r²SCAN run on hexagonal BaPd3Tl2 in #183, (0001)-oriented surface finished: surface energy = 0.88 J/m²
HSE06 with spin-orbit coupling where it matters, averaged at 300 K, over all directions run on BaHf4N6 in Cmcm finished: mean hole mass in HSE06 = 1.40 mₑ
RPBE run on tetragonal Ni4AuAl3 in #123, (112)-oriented surface finished: adsorption energy of H by RPBE = -0.37 eV
the study of a defect (r2SCAN, against HSE06's band edges, with one trapped carrier's self-interaction removed) run on triclinic Zn6VO4(PO4)3 in #1, Li-on-Zn substitution finished: defect's formation energy in mid-gap, under the growth that favours it = 0.91 eV
r²SCAN run on monoclinic Ba3Zn2Al in #15 finished: shear modulus = 12 GPa, Young's modulus = 31 GPa
r²SCAN run on tetragonal Ta2Mo3 in #139 finished: volume = 16.4 Å³ per atom
r2SCAN+rVV10 run on Ho4SiTe3 in Cmmm finished: density = 8.12 g/cm³, energy above competing phases = 6 meV/atom, states at Fermi level = 0.37 per eV per atom
r²SCAN run on cubic Ti3W13 in #221, (221)-oriented surface finished: surface energy = 3.51 J/m²
r²SCAN run on HfNiRh2 in P4/mmm, (212) surface finished: surface energy = 2.44 J/m²
r2SCAN, from the Fermi surface run on tetragonal TaMnIr2 in #123 finished: mean plasma frequency = 4.14 eV
PBEsol run on monoclinic Mn4FeGa in #12 finished: mean surface energy of the equilibrium shape = 2.577 J/m², flatness of the equilibrium shape = 1.02, elongation of the equilibrium shape = 1.03, sphericity of the equilibrium shape = 0.94, formation energy of a 5 nm particle = 0.219 eV per atom
r²SCAN run on tetragonal YZrRu2 in #123, (114)-oriented surface finished: surface energy = 2.17 J/m²
r2SCAN+rVV10 run on orthorhombic Ba3Pd2Cu in #62, (102)-oriented surface finished: surface energy = 0.59 J/m²
r2SCAN+rVV10 run on CdZnGe2P4 in I-4 finished: volume = 20.9 Å³ per atom
r²SCAN run on rhombohedral YZrCo6 in #160 finished: largest atomic moment = 1.81 μB, magnetisation = 0.81 T, size of the spin polarisation at Fermi level = 54 %, lead of parallel spins over the best other order = 21 meV per magnetic atom
r²SCAN run on hexagonal Zr36Co in #187, NM calculation finished: energy of formation = 0.05 eV per atom
RPBE run on orthorhombic CeNi in #63, (010)-oriented surface finished: adsorption energy of H by RPBE = -0.51 eV, adsorption energy of OH by RPBE = -1.54 eV, adsorption energy of H less that of OH by RPBE = 1.03 eV
r²SCAN run on trigonal InSiTe3 in #162 finished: electronic permittivity by r2SCAN = 11.01
r²SCAN run on rhombohedral CoCO3 in #167 finished: energy of formation = -1.38 eV per atom [measured: formation enthalpy = -172.39 kcal/mol (298 K)]
r²SCAN run on orthorhombic Ni5IrIn3PbSn2 in #25 finished: volume = 17.8 Å³ per atom
r²SCAN run on orthorhombic VFe4 in #69 finished: energy of formation = -0.02 eV per atom
r²SCAN run on tetragonal Gd2Te3 in #115, H interstitial finished: binding energy of one added H atom = -0.79 eV, volume that one added H atom takes up = 0.7 Å³, change of the cell's net moment with one H atom added = 0.00 μB
the study of adsorption in HSE06+D4 (starting from r2SCAN+rVV10's structures) run on wolframite-type InNbO4, (010)-oriented surface finished: adsorption energy of CO by HSE06+D4 = -0.42 eV
r²SCAN run on tetragonal CeAu5Cd in #119 finished: volume = 20.3 Å³ per atom